{"formula": "SrTiO3 glass", "case": "reaction Sr-O + HCl → Sr-Cl + H-O of one molecule with one Sr-O bond, one scissile bond of 2.66 Å picked for a low-energy TS, attacked Sr centre bearing 7 O, departing O bearing 1 Ti and 3 Sr at 81°, 107° and 136° to the scissile bond", "xc": "r²SCAN+rVV10", "remark": "a learned potential made the glass", "calculated HOMO–LUMO gap at Γ of the initial molecule-free cell [eV]": 3.28}
{"formula": "HfSiO4 glass", "case": "reaction Si-O + CH3OH → Si-OCH3 + H-O of one molecule with one Si-O bond, attack on Si with 4 O ligands, at one bond of length 1.62 Å selected for a low TS, leaving O attached to 1 Si and 2 Hf at 93° and 171° relative to the bond", "xc": "PBE0-D3(BJ) on r²SCAN+rVV10 geometries", "remark": "a learned potential made the glass", "calculated HOMO–LUMO gap at Γ of the initial molecule-free cell [eV]": 6.72, "calculated Γ-point band gap of the supercell in the pre-reaction complex [eV]": 6.86}
{"formula": "SnO2 glass", "case": "reaction Sn-O + H2 → Sn-H + H-O of one molecule with one Sn-O bond, at one Sn–O–Sn bridge of 128° chosen for a low-energy transition state and product, scissile bond 1.93 Å, 5 O around the attacked Sn, 2 Sn around the leaving O", "xc": "PBE0-D3(BJ) on r²SCAN+rVV10 geometries", "remark": "a learned potential made the glass", "calculated HOMO–LUMO gap at Γ of the initial molecule-free cell [eV]": 3.02, "calculated Γ-point band gap of the supercell in the pre-reaction complex [eV]": 3.13}
{"formula": "borophosphosilicate glass with a 3:2:14 molar ratio of boron to phosphorus to silicon (model composition Si28B6P4O75)", "case": "reaction B-O + HBr → B-Br + H-O of one molecule with one B-O bond, for one 1.35 Å bond taken as typical, with O (linking 1 B and 1 Si at 142°) displaced from the attacked B (3-fold coordinated by O)", "xc": "PBE0-D3(BJ) on r²SCAN+rVV10 geometries", "remark": "the glass is a bond-switching model; the highest of 2 saddles", "calculated gamma-point energy gap of the simulation cell at the TS geometry [eV]": 6.57}
{"formula": "amorphous Ta2O5", "case": "reaction Ta-O + HCl → Ta-Cl + H-O of one molecule with one Ta-O bond, at one 1.93 Å bond picked as typical, with the attacked Ta bonded to 5 O, and the leaving O to 2 Ta at an angle of 135° to the bond", "xc": "PBE0-D3(BJ) on r²SCAN+rVV10 geometries", "remark": "a learned potential made the glass; the molecule falls apart with no barrier; the attacked bond doesn't fully break", "calculated Γ-point band gap of the product supercell [eV]": 5.34}
{"formula": "densified amorphous SiO2 network", "case": "reaction Si-O + HCl → Si-Cl + H-O of one molecule with one Si-O bond, scission of a representative 1.62 Å bond, with 4 O around the attacked silicon and 2 Si subtending 139° at the leaving oxygen", "xc": "PBE0-D3(BJ) on r²SCAN+rVV10 geometries", "remark": "the glass is a bond-switching model; the attacked bond doesn't fully break", "calculated gamma-point energy gap of the simulation cell at the TS geometry [eV]": 6.79, "calculated Γ-point band gap of the product supercell [eV]": 6.77}
{"formula": "Hf2Si2O5N2 glass", "case": "reaction Hf-O + HCl → Hf-Cl + H-O of one molecule with one Hf-O bond, one Hf–O bond (2.24 Å) selected for a low-lying TS, with 3 O and 2 N on the attacked Hf, and 1 Si and 2 Hf on the leaving O, whose other bonds make angles of 110° and 112° with it", "xc": "PBE0-D3(BJ) on r²SCAN+rVV10 geometries", "remark": "a learned potential made the glass", "calculated HOMO–LUMO gap at Γ of the initial molecule-free cell [eV]": 4.85}
{"formula": "Zn2SiO4 glass", "case": "reaction Zn-O + HCl → Zn-Cl + H-O of one molecule with one Zn-O bond, for one 1.87 Å Zn–O linkage taken as typical, its attacked Zn having 4 bonds to O and its outgoing O having 1 to Si and 2 to Zn, at 111° and 127° to the linkage", "xc": "PBE0-D3(BJ) on r²SCAN+rVV10 geometries", "remark": "a learned potential made the glass", "calculated HOMO–LUMO gap at Γ of the initial molecule-free cell [eV]": 4.85}
{"formula": "amorphous SiOCN network in which 11% of the atoms are hydrogen (simulation cell Si40O40N18C10H14)", "case": "reaction Si-C + HCl → Si-Cl + H-C of one molecule with one Si-C bond, single site chosen for a low-energy transition state: bond length 1.98 Å, Si under attack with 3 O and 1 C neighbors, departing C with 2 H and 2 Si neighbors and angles to the bond of 101°, 102° and 140°", "xc": "PBE0-D3(BJ) on r²SCAN+rVV10 geometries", "remark": "the glass is a bond-switching model", "calculated HOMO–LUMO gap at Γ of the initial molecule-free cell [eV]": 6.46, "calculated Γ-point band gap of the supercell in the pre-reaction complex [eV]": 6.48, "calculated Γ-point band gap of the product supercell [eV]": 6.52}
{"formula": "WO3 glass", "case": "reaction W-O + H2O → W-OH + H-O of one molecule with one W-O bond, one site chosen for a low-lying TS, d(W–O) = 1.76 Å, ∠W–O–W = 126°, 5 O on the attacked W, 2 W on the leaving O", "xc": "PBE0-D3(BJ) on r²SCAN+rVV10 geometries", "remark": "a learned potential made the glass; its cells are open ones, with large voids", "calculated HOMO–LUMO gap at Γ of the initial molecule-free cell [eV]": 4.34, "calculated Γ-point band gap of the supercell in the pre-reaction complex [eV]": 4.24, "calculated gamma-point energy gap of the simulation cell at the TS geometry [eV]": 4.38, "calculated Γ-point band gap of the product supercell [eV]": 4.36}
{"formula": "HfAl2O5 glass", "case": "reaction Hf-O + HCl → Hf-Cl + H-O of one molecule with one Hf-O bond, for one 2.07 Å Hf–O linkage taken as typical, its attacked Hf having 7 bonds to O and its outgoing O having 1 to Al and 2 to Hf, at 109° and 114° to the linkage", "xc": "PBE0-D3(BJ) on r²SCAN+rVV10 geometries", "remark": "a learned potential made the glass; the molecule falls apart with no barrier; the attacked bond doesn't fully break", "calculated Γ-point band gap of the product supercell [eV]": 6.00}
{"formula": "ZnSnO3 glass", "case": "reaction Zn-O + H2 → Zn-H + H-O of one molecule with one Zn-O bond, attack on Zn with 4 O ligands, at one bond of length 2 Å selected for a low TS, leaving O attached to 1 Zn and 2 Sn at 102° and 117° relative to the bond", "xc": "PBE0-D3(BJ) on r²SCAN+rVV10 geometries", "remark": "a learned potential made the glass", "calculated HOMO–LUMO gap at Γ of the initial molecule-free cell [eV]": 3.13, "calculated Γ-point band gap of the supercell in the pre-reaction complex [eV]": 3.23}
{"formula": "GeSe2 glass", "case": "reaction Se-Se + H2 → Se-H + H-Se of one molecule with one Se-Se bond, bond length 2.35 Å at one typical site, Se under attack bonded to 1 Se and 1 Ge, leaving Se to 1 Se and 1 Ge, inclined 94° to the bond", "xc": "PBE0-D3(BJ) on r²SCAN+rVV10 geometries", "remark": "a learned potential made the glass", "calculated HOMO–LUMO gap at Γ of the initial molecule-free cell [eV]": 2.59, "calculated Γ-point band gap of the supercell in the pre-reaction complex [eV]": 2.60, "calculated gamma-point energy gap of the simulation cell at the TS geometry [eV]": 1.64, "calculated Γ-point band gap of the product supercell [eV]": 2.57}
{"formula": "InGaZnO4 glass", "case": "reaction In-O + H2S → In-SH + H-O of one molecule with one In-O bond, at one 2.23 Å bond picked for a low transition state, with the attacked In bonded to 6 O, and the leaving O to 1 Ga, 2 Zn and 1 In at angles of 95°, 123° and 126° to the bond", "xc": "PBE0-D3(BJ) on r²SCAN+rVV10 geometries", "remark": "a learned potential made the glass", "calculated HOMO–LUMO gap at Γ of the initial molecule-free cell [eV]": 3.42}
{"formula": "La2Si2O7 glass", "case": "reaction Si-O + H2S → Si-SH + H-O of one molecule with one Si-O bond, scission of a representative 1.66 Å bond, with 4 O around the attacked silicon and 2 Si subtending 118° at the leaving oxygen", "xc": "PBE0-D3(BJ) on r²SCAN+rVV10 geometries", "remark": "a learned potential made the glass; the highest of 2 saddles; a higher saddle may lie on the way", "calculated gamma-point energy gap of the simulation cell at the TS geometry [eV]": 6.42}
{"formula": "amorphous Nb2O5", "case": "reaction Nb-O + H2S → Nb-SH + H-O of one molecule with one Nb-O bond, at one 2.01 Å bond picked for a low transition state, with the attacked Nb bonded to 5 O, and the leaving O to 2 Nb at an angle of 151° to the bond", "xc": "PBE0-D3(BJ) on r²SCAN+rVV10 geometries", "remark": "a learned potential made the glass", "calculated HOMO–LUMO gap at Γ of the initial molecule-free cell [eV]": 5.09, "calculated Γ-point band gap of the supercell in the pre-reaction complex [eV]": 4.96}